DFT results

| Compound | Space group | Case | Theory | Cell volume per atom [Å³ per atom] |
|---|---|---|---|---|
| NiPd2Cu3P6 | R-3 | - | PET-OMat-S (machine-learned potential) | 15 |
| YNi4Ge | Cmmm, #65 | - | PBEsol | 14 |
| Sr2BaPbS4 | P2/m, #10 | - | PET-OMAD-S (machine-learned potential) | 28 |
| HfMnAu4 | P4/mmm, #123 | pressurized to 4 GPa | PBEsol | 17 |
| ordered CdSe0.5S0.5 | Cmmm, #65 | - | MACE-MPA-0 (machine-learned potential) | 30 |
| ordered PdNi2Zn2.5Cd0.5 | I4/mmm, #139 | - | HSE06 | 13 |
| HfSeHI | Cm, #8 | - | HSE06+D3 | 20 |
| NbGeP | P4/nmm | - | r2SCAN | 16 |